Computed values

According to DFT-PBEsol, Ta substituting for Ti (12-fold site) in Ti6Ga2C (space group P4/mmm) (1 in 24) has a substitutional energy of 0.28 eV. According to r2SCAN+SOC, Mg substituting for Si in orthorhombic PtSi (space group Pnma) (1 in 16) (remark: doubtful: it includes the strain energy of another functional's geometry) has a substitutional energy of -0.95 eV. At the PET-OMat-S (machine-learned potential) level, Ni substituting for Co (NiCo) in orthorhombic Cu₃CoY₄ (space group Pmm2, No. 25) (1/4 substitution) shows a substitutional energy of -0.61 eV. At the BLYP level, Bi substituting for Sb (BiSb) in tetragonal Ga₄GeSb₂Se (space group I4̄2m, No. 121) (1/10 substitution) (remark: doubtful: it includes the strain energy of another functional's geometry) shows a substitutional energy of 0.42 eV.